crystal & case & functional & remark & result \\
\hline
gas-phase insertion TaH3Cp2 + SiF2 → TaH2(SiHF2)Cp2 & - & ωB97M-V//ωB97X-D3(BJ) & this method missed its lab check on transition metals' reaction enthalpies & ΔH_rxn at 298 K -189.7 kJ/mol; Δ_rG(100 °C, 1 bar) -123.4 kJ/mol; Δ_rG(200 °C, 1 bar) -105.5 kJ/mol; Δ_rG(300 °C, 1 bar) -87.7 kJ/mol; Δ_rG(400 °C, 1 bar) -70.2 kJ/mol \\
gas-phase reaction Ru(C2H5)Cp(CO)2 + Si(NH2)4 → Ru(C2H5)(NH2)(CO)2 + Si(NH2)3(cyclo[CHCHCHCHCH]) & second reactant: a molecular model of an amino group; surface modeled: silicon nitride & PW6B95-D3(BJ)//ωB97X-D3(BJ) & not checked against measurements & ΔH_rxn at 298 K 250.3 kJ/mol \\
gas-phase formation of In(CH3)Cl2 and CH4 from In(CH3)2Cl and HCl by protonolysis & - & PBE0-D3(BJ)//ωB97X-D3(BJ) & - & ΔH_rxn at 298 K -130.4 kJ/mol \\
vapor-phase ligand metathesis of ReF6 with Zn(C2H5)2 giving Re(C2H5)F5 and Zn(C2H5)F & - & ωB97M-V//ωB97X-D3(BJ) & not checked against measurements; strong spin-orbit coupling is left out & ΔH_rxn at 298 K -46.0 kJ/mol; Δ_rG(100 °C, 1 bar) -47.6 kJ/mol; Δ_rG(200 °C, 1 bar) -48.1 kJ/mol; Δ_rG(300 °C, 1 bar) -48.7 kJ/mol; Δ_rG(400 °C, 1 bar) -49.2 kJ/mol \\
gas-phase formation of WO(OH)4 and HCl from WO(OH)3Cl and H2O by protonolysis & - & CCSD(T)//ωB97X-D3(BJ) & the same calculation in ωB97M-V missed its lab check on transition metals' reaction enthalpies & ΔH_rxn at 298 K 24.3 kJ/mol \\
vapor-phase ligand metathesis of WBr5 with AlI3 giving WBr4I and AlBrI2 & - & r2SCAN-D4//ωB97X-D3(BJ) & not checked against measurements; strong spin-orbit coupling is left out & ΔH_rxn at 298 K -8.6 kJ/mol \\
reaction of VCl4 with SiH4 to form V(SiH3)Cl3 and HCl in the gas phase & - & CCSD(T)//ωB97X-D3(BJ) & not checked against measurements & ΔH_rxn at 298 K 101.6 kJ/mol \\
gas-phase formation of Sn(CH3)F3 and CH4 from Sn(CH3)2F2 and HF by protonolysis & - & r2SCAN-D4//ωB97X-D3(BJ) & - & ΔH_rxn at 298 K -70.3 kJ/mol \\
gas-phase protolysis Ni(CH2CHCH2)Cp + (CH3)3CNH2 → Ni((CH3)3CNH)Cp + CH3CHCH2 & - & PBE0-D3(BJ)//ωB97X-D3(BJ) & the same calculation in ωB97M-V missed its lab check on transition metals' reaction enthalpies & ΔH_rxn at 298 K 36.7 kJ/mol \\
vapor-phase ligand metathesis of TaH3Br2 with AlH3 giving TaH4Br and AlH2Br & - & ωB97M-V//ωB97X-D3(BJ) & not checked against measurements & ΔH_rxn at 298 K 37.4 kJ/mol; Δ_rG(100 °C, 1 bar) 30.4 kJ/mol; Δ_rG(200 °C, 1 bar) 28.2 kJ/mol; Δ_rG(300 °C, 1 bar) 25.8 kJ/mol; Δ_rG(400 °C, 1 bar) 23.3 kJ/mol \\
vapor-phase ligand metathesis of NbHF4 with AlH3 giving NbH2F3 and AlH2F & - & PBE0-D3(BJ)//ωB97X-D3(BJ) & not checked against measurements & ΔH_rxn at 298 K -12.0 kJ/mol \\
gas-phase formation of Ta(CH3O)3(OH)2 and CH3OH from Ta(CH3O)4(OH) and H2O by protonolysis & - & PBE0-D3(BJ)//ωB97X-D3(BJ) & the same calculation in ωB97M-V missed its lab check on transition metals' reaction enthalpies & ΔH_rxn at 298 K 10.7 kJ/mol \\
vapor-phase ligand metathesis of GeH4 with Al(CH3)2Cl giving GeH3Cl and AlH(CH3)2 & - & r2SCAN-D4//ωB97X-D3(BJ) & not checked against measurements & ΔH_rxn at 298 K 111.0 kJ/mol \\
gas-phase formation of GeClI3 and HCl from GeCl2I2 and HI by protonolysis & - & r2SCAN-D4//ωB97X-D3(BJ) & - & ΔH_rxn at 298 K -8.0 kJ/mol \\
gas-phase oxidative addition Rh(C2H4)2(acac) + CH4 -> RhH(C2H4)2(acac)(CH3) (acac = acetylacetonate) & acac: acetylacetonate & r2SCAN-D4//ωB97X-D3(BJ) & the same calculation in ωB97M-V missed its lab check on transition metals' reaction enthalpies; a species has a lower, rearranged form & ΔH_rxn at 298 K 99.9 kJ/mol \\
gas-phase abstraction Ir(acac)3 + OH → Ir(CH3C(O)CHC(CH2)O)(acac)2 + H2O & acac: acetylacetonate & PBE0-D3(BJ)//ωB97X-D3(BJ) & the same calculation in ωB97M-V missed its lab check on transition metals' reaction enthalpies & ΔH_rxn at 298 K -100.6 kJ/mol \\
the gas-phase ligand exchange TiHF3 + SiH4 → TiH2F2 + SiH3F & - & PBE0-D3(BJ)//ωB97X-D3(BJ) & not checked against measurements & ΔH_rxn at 298 K 99.7 kJ/mol \\
exchange reaction Si(CH3)3(N(CH3)2) (g) + GeH4 (g) → SiH(CH3)2(N(CH3)2) (g) + GeH3CH3 (g) & - & CCSD(T)//ωB97X-D3(BJ) & not checked against measurements & ΔH_rxn at 298 K 17.2 kJ/mol \\
gas-phase abstraction reaction of IrH(PF3)4 with CH3 to give Ir(PF3)4 and CH4 & - & PW6B95-D3(BJ)//ωB97X-D3(BJ) & the same calculation in ωB97M-V missed its lab check on transition metals' reaction enthalpies; strong spin-orbit coupling is left out & ΔH_rxn at 298 K -103.7 kJ/mol \\